| Compound | Space group | Theory | Result |
|---|---|---|---|
| InGa₃BAs₅ | No. 160 | HSE03 | N(E) within ~0.2 eV of EF 0.023 states/eV per atom |
| Au2ZnSiSe2Te2 | C2 | DFT (PBEsol) | computed bandgap energy 0.8 eV |